Calculated properties

formula; case; theory; remark; result
dissociation of SiHN(C(CH₃)(NCH₃))(CH₃)* into SiN(C(CH₃)(NCH₃))(CH₃)* and H* on Ru/Si-terminated RuSi(110) (CsCl structure); -; rev-vdW-DF2; not checked against measurements; ΔE of reaction with adsorbates at infinite separation 0.33 eV
surface step CH₂CHCO* + O* → CH₂CCO* + OH* on the (111) face of rhodium; -; rev-vdW-DF2; not checked against measurements; ΔE of reaction with adsorbates at infinite separation 0.50 eV
dissociation of adsorbed SiFCH₃ into SiCH₃* and F* on Si-terminated CoSi₂(111); -; RPBE//rev-vdW-DF2; not checked against measurements; ΔE of reaction with adsorbates at infinite separation 0.01 eV
elementary step cyclo[C(CCH)CHCHCHCH]* → cyclo[C(C)CHCHCHCH]* + CH* over Mo(110); -; RPBE//rev-vdW-DF2; not checked against measurements; ΔE of reaction with adsorbates at infinite separation -0.05 eV
amorphous SiO2 with 4.1 OH per nm²; "reaction [C2H3O2]* + Hf(MeCp)2Me2 → Me* + [C2H3O2]Hf(MeCp)2Me (Hf(MeCp)2Me2 = dimethylbis(methylcyclopentadienyl)hafnium) at a full inhibitor layer of acetic acid (bound by AcOH + OH* → C2H3O2* + H2O; 3.4 per nm²), less one molecule per cell,, 1.45 nm² cell"; rev-vdW-DF2//r2SCAN+rVV10; "not checked against measurements; one patch of a glass that a learned potential made; the slab has a lower form"; "ΔE_rxn (separated reactants → adsorbed products) -1.64 eV; overall reaction energy, separated reactants to separated products -0.75 eV"
the reaction CH3CH2CH2C* → CH2CH2CH2C* + H* on Ir(111); -; r2SCAN+rVV10//rev-vdW-DF2; not checked against measurements; ΔE of reaction with adsorbates at infinite separation -0.17 eV
pristine bixbyite In₂O₃(111) surface; ligand transfer O* + BF3 → O-BF2* + F*, which hands F to a top In atom (originally bonded to 5 O), lateral cell area of 1.78 nm²; HSE06-D3(BJ)//r2SCAN+rVV10; "not checked against measurements; the ligand ends on another atom"; ΔE_rxn (separated reactants → product) -1.54 eV
dissociation of cyclo[CH(SiH)CHCHCHCH]* into cyclo[CH(Si)CHCHCHCH]* and H* on the Si-terminated (011) surface of MnP-type RhSi (axes b < a < c); -; r2SCAN+rVV10//rev-vdW-DF2; not checked against measurements; ΔE of reaction with adsorbates at infinite separation 0.37 eV
fragmentation of surface-bound CHCCH into surface-bound CHC and CH on NiSi(111) with Ni/Si termination and a pre-existing Si adlayer of 10.4 atoms nm⁻²; simulation cell of 1.16 nm² in the surface plane; rev-vdW-DF2; "not checked against measurements; the surface itself rearranges"; ΔE of reaction with adsorbates at infinite separation -0.13 eV
reaction Ru(EtCp)(dmpd)* + H* → Ru(EtCp)* + Hdmpd* on Ru(10-11); Hdmpd: 2,4-dimethyl-1,3-pentadiene, dmpd: 2,4-dimethylpentadienyl; rev-vdW-DF2; this method puts whole depositions too far uphill; ΔE of reaction with adsorbates at infinite separation -2.82 eV
non-crystalline Si₃N₄ with 4.3 surface NH₂ and 4.3 surface NH per square nanometer; "reaction N-H* + HfCl4 → N-HfCl3* + HCl at a full inhibitor layer of hexafluoroacetylacetone (enol) (bound by Hhfac + NH2* → C5HO2F6* + NH3; 1.7 per nm²), less one molecule per cell,, lateral cell area: 1.16 nm²"; ωB97M-V//r2SCAN+rVV10; "not checked against measurements; its edge-sharing tetrahedra may be unusually reactive; one patch of a glass that a learned potential made; the slab has a lower form"; overall reaction energy, separated reactants to separated products -0.45 eV
reaction NbH3Cp2* + H* → NbH3(Cp)* + CpH* on Si-terminated NbSi2(10-12); -; rev-vdW-DF2; "this method puts whole depositions too far uphill; the surface itself rearranges"; ΔE of reaction with adsorbates at infinite separation -1.46 eV
bare Co(0001) slab; reaction Mo(NMe2)4 → Mo(NMe2)3* + NMe2* (Mo(NMe2)4 = tetrakis(dimethylamido)molybdenum), lateral cell area: 0.84 nm²; optB88-vdW//r2SCAN+rVV10; not checked against measurements; ΔE_rxn (separated reactants → adsorbed products) -2.71 eV
bare (0001) face of alpha-phase Al₂O₃; "etch step *OH + *OH → *O + H2O(g) (H2O forming from OH and a neighbouring OH; once the site has reacted with 2 HF), lateral cell area of 1.37 nm²"; rev-vdW-DF2//r2SCAN+rVV10; "not checked against measurements; other bonds change too; the initial surface may have a lower form"; reaction energy to separated products at the most favorable site found 2.05 eV
uncovered W(110) surface; reaction RuO4 → RuO3* + O* (dissociative adsorption), 1.13 nm² slab cell; r2SCAN+rVV10; "not checked against measurements; other bonds change too"; reaction energy ΔE, separated reactants → product -9.65 eV
Si(110) slab with one H adsorbed on each Si atom of the top layer; reaction B2H6 → B2H5* + H* (opening one of the surface's Si-Si bonds), lateral cell area: 1.25 nm²; rev-vdW-DF2//r2SCAN+rVV10; not checked against measurements; ΔE_rxn (separated reactants → adsorbed products) 0.53 eV
the reaction CCHCHC* → 2 CHC* on Al/Ir-terminated IrAl(110); -; rev-vdW-DF2; not checked against measurements; ΔE of reaction with adsorbates at infinite separation 0.66 eV
surface reaction SiH₃Cl(ad) → SiH₂Cl(ad) + H(ad) on the Si termination of C54-TiSi₂(111) in the presence of 10.3 preadsorbed Cl atoms per nm²; simulation cell of 1.36 nm² in the surface plane; r2SCAN+rVV10//rev-vdW-DF2; "not checked against measurements; the surface itself rearranges; the layer rearranges into a lower form than its reference; an adsorbed state may be short-lived; the layer has a lower arrangement that the search missed; may include a further rebuilding of the surface"; ΔE of reaction with adsorbates at infinite separation -0.32 eV
surface reaction BN(C(CH₃)(NCH₃))(CH₃)(ads) → Me-amd(ads) + B(ads) on Cu(111); Me-amd: N,N'-dimethylacetamidinate; optB88-vdW//rev-vdW-DF2; not checked against measurements; ΔE of reaction with adsorbates at infinite separation 1.90 eV
reaction MoCpN* → Mo(Cp)* + N* on Mo/N-terminated β-Mo2N(001); -; optB88-vdW//rev-vdW-DF2; this method puts whole depositions too far uphill; ΔE of reaction with adsorbates at infinite separation 0.04 eV
H-passivated Si(001)-2×1, except at the reaction site, with a single subsurface Sb atom just below that site; reaction Cl* + H* → HCl(g) (recombinative desorption) at neighbouring atoms of two dimers in one row (Si-Cl and Si-H), 2.36 nm² slab cell; r2SCAN+rVV10; not checked against measurements; energy of reaction to the adsorbed products (desorption not included) 1.97 eV
the reaction SiH3SiH2* → SiH3* + SiH2* on Co/Si-terminated CoSi(100); -; rev-vdW-DF2; not checked against measurements; ΔE of reaction with adsorbates at infinite separation 0.28 eV
dissociation of adsorbed CH₃C(CH)N into CH₃CCH* and N* on Si-terminated Mo₃Si(110); -; r2SCAN+rVV10//rev-vdW-DF2; not checked against measurements; ΔE of reaction with adsorbates at infinite separation 0.94 eV
clean TiN (100) facet; "reaction [C5H9O2]* + MoO2Cl2 → Cl* + [C5H9O2]MoO2Cl* at a full inhibitor layer of pivalic acid (bound by tBuCOOH → C5H9O2* + ½ H2; 3.9 per nm²), less one molecule per cell,, lateral cell area: 1.78 nm²"; rev-vdW-DF2//r2SCAN+rVV10; "not checked against measurements; other bonds change too"; ΔE_rxn (separated reactants → adsorbed products) 1.24 eV
surface reaction HCN_ads → CH_ads + N_ads on Al₃Sc(111), Al/Sc termination; -; r2SCAN+rVV10//rev-vdW-DF2; not checked against measurements; ΔE of reaction with adsorbates at infinite separation -0.58 eV
CH₃CCH₂* dissociation to CH₂CCH₂* + H* over ε-TaN(101̄1) with N termination; -; RPBE//rev-vdW-DF2; not checked against measurements; ΔE of reaction with adsorbates at infinite separation -0.78 eV
the reaction CH2CH* → C2H2* + H* on Pt(111); -; RPBE//rev-vdW-DF2; not checked against measurements; ΔE of reaction with adsorbates at infinite separation 0.11 eV
hydroxylated m-HfO₂(1̄11) with 2.3 terminal and 2.3 bridging OH groups per nm²; reaction O-H* + WF6 → O-WF5* + HF (first ligand exchange), 1.31 nm² slab cell; ωB97M-V//r2SCAN+rVV10; not checked against measurements; reaction energy from separated reactants to separated products, best site found -2.45 eV
surface reaction OH(ads) → H(ads) + O(ads) on Al-terminated Al₃Ti(110); -; optB88-vdW//rev-vdW-DF2; not checked against measurements; ΔE of reaction with adsorbates at infinite separation -0.81 eV
H-covered AlN(0001) surface; reaction GaCH3(g) + H* → GaH(CH3)* (insertion in a surface bond) at a surface Al atom, fractional H surface coverage 0.75, slab supercell with 1.00 nm² surface area per side; HSE06-D3(BJ)//r2SCAN+rVV10; "not checked against measurements; other bonds change too"; reaction energy ΔE, separated reactants → product -2.94 eV